Calculated properties

When PaBr2Cl2 in Cmmm is calculated with r²SCAN+rVV10, the n-type DOS effective mass is 31 m_0, the effective density of states at the conduction band edge at 300 K is 4.2e+21 cm^-3, the energy of the next same-spin conduction band above the lowest conduction band is 0.02 eV, the hole effective mass is 8.4 m_0, the hole density-of-states effective mass is 14 m_0 and the hole effective density of states (Nv) at 300 K is 1.3e+21 cm^-3.
We ran DFT-r2SCAN on La3Co2Si2 in Pbcm and found that its volume per atom is 21 Å3/atom.